DFT results

aqueous [Ni(C6H6O7)(H2O)3] complex, octahedral, triplet, ligand bound by 1 alcohol OH and 2 carboxyl O, protonated at carboxyl O and coordinated alcohol O; ligand, in any protonation state: citrate by B3LYP-D4/C-PCM with no outer waters => O-H bond length of the most positive H 0.978 Å, zero-point energy 537.0 kJ/mol, coordination number of Ni 6
amorphous SiO2 at a free-OH density of 1.4 nm⁻², ligand transfer O* + SOCl2 → O-SOCl* + Cl*, which hands Cl to a top Si atom (originally bonded to 4 O), surface area of 1.45 nm² per cell by RPBE//r2SCAN+rVV10 (remark: not checked against measurements; one patch of a glass that a learned potential made; the site is in a strained three-membered ring; the surface is metastable, as it has a lower form) => adsorption energy before reaction (negative if bound) 0.12 eV, reaction energy (from the separated reactants to the product) -0.14 eV
V + Lu system (two neutral atoms in free space), zero of energy at infinitely separated atoms, lowest electronic state obtained by scalar-relativistic MP2 (remark: not checked against measurements; less sure, as one determinant describes the pair poorly; far from CCSD(T), as second order isn't enough) => interaction energy (1.8 Å apart) -0.158 eV
P21/c Hf0.5Zr0.5O2 with 18.8% of the cations replaced by Tm, charge-balanced by O vacancies at 4.69% site concentration, fully relaxed, single Hf13Zr13Tm6O61 SQS by r2SCAN+rVV10 => mean Born effective charge of Tm 3.84 e, mean Born effective charge of Hf 5.12 e, mean Born effective charge of Zr 5.10 e, mean Born effective charge of O -2.56 e
ZrO2:Y,Ta (6.25 and 6.25 cat%, respectively) in the monoclinic P21/c phase, in-plane cell vectors of the polar phase's (001) plane scaled by -2% biaxial strain, own orientation of lowest energy, one special quasi-random Zr28Y2Ta2O64 cell by DFT (PBEsol) (remark: not checked against measurements) => calculated band gap (counting any defect levels) 3.5 eV
NiCp2 adsorbed on fluorinated α-Al2O3(0001), with 15.3 bridging F per nm², undissociated, 0.73 molecules/nm² by r2SCAN+rVV10 (remark: not checked against measurements) => adsorption energy (negative if bound) -0.41 eV
60° (1 2 0)/(-1 5 0) asymmetric grain boundary in C54-TiSi2, with a the shortest axis and c the longest by r2SCAN meta-GGA => radius of the largest interstitial hole, to the nearest nucleus 1.96 Å
4H-silicon carbide, migration of the Ga(Si)–V(Si) pair, path: the lowest for long-range travel within one plane, charge -1 by DFT (PBEsol) (remark: a rival form or path lies close; the pair may not be bound; the supercell may bias an open shell's anisotropy; not checked against measurements) => slope of the migration barrier with tensile biaxial strain in the (001) plane -296 meV/%, slope of the migration barrier with tensile strain under uniaxial stress along [100] (minimum over orientations) -174 meV/%, slope of the migration barrier with tensile strain under uniaxial stress along [100] (maximum over orientations) -20 meV/%